Calculated properties

KLaO2(10-14) with an Au(111) overlayer, lattice match 3 by r²SCAN+rVV10 with HSE06 band edges (remark: this method failed a lab check: a barrier's change between two metals on one substrate) → barrier height ΦBn 3.68 eV, barrier height ΦBp 1.45 eV
In(101)/X1 oxyorthosilicate-structured La2SiO5(−101) stack by r²SCAN+rVV10 (remark: this method failed a lab check: a work of adhesion's change between two substrates) → ideal work of separation (W_sep) 0.540 J m-2, min(W_sep, 2γ_metal) 0.544 J m-2, θc 86.9 °
TiGa3(112) on BiAlO3(11-20) by r²SCAN+rVV10 → shortest interatomic distance across the interface 1.86 Å, interfacial dipole energy -0.120 eV
P4/nmm SrHBr(001) on P3121 Se(10-10) by r²SCAN+rVV10 with HSE06 band edges → valence band discontinuity ΔEv (positive if higher in the film) -1.34 eV, conduction band discontinuity ΔEc (positive if higher in the film) 1.86 eV
Fm-3m Fe3Si(111) on C2/c Lu2SiO5(10-1) by r²SCAN+rVV10 with HSE06 band edges (remark: this method failed a lab check: a barrier's change between two metals on one substrate) → barrier height ΦBn 2.38 eV, barrier height ΦBp 4.13 eV
PtO2(100) on ZrGeTe4(010) by r²SCAN+rVV10 → separation work 0.740 J m-2, shortest interatomic distance across the interface 2.07 Å, interfacial dipole energy 2.21 eV
Ar(111)/CaPtF6(01-12) junction, lattice match 3 by r²SCAN+rVV10 with HSE06 band edges → valence band discontinuity ΔEv (positive if higher in the film) -1.50 eV, conduction band discontinuity ΔEc (positive if higher in the film) 4.27 eV
P-3m1 Nd2O3(01-11) on Fdd2 PtF4(110) by r²SCAN+rVV10 with HSE06 band edges (remark: 4f levels left out) → valence band discontinuity ΔEv (positive if higher in the film) 1.44 eV, conduction band discontinuity ΔEc (positive if higher in the film) 3.41 eV
Na3As(0001) on hexagonal BN(0001) by r²SCAN+rVV10 → separation work 0.241 J m-2, shortest interatomic distance across the interface 3.03 Å, interfacial dipole energy 0.359 eV
MgGeAs2(100)/AlGaN2(010) [wurtzite (10-10)] junction by r²SCAN+rVV10 with HSE06 band edges → valence band discontinuity ΔEv (positive if higher in the film) 2.20 eV, conduction band discontinuity ΔEc (positive if higher in the film) -0.671 eV
ScB12(111) on rhombohedral Ga2O3(0001) by r²SCAN+rVV10 (remark: this method failed a lab check: work of separation) → separation work 2.00 J m-2
Zr3Pt/amorphous HfO2 interface by r²SCAN (remark: a learned potential made the glass) → vacuum work function of the electrode cleaved from the insulator 3.37 eV, work of adhesion Wad for rigid separation 3.56 J m-2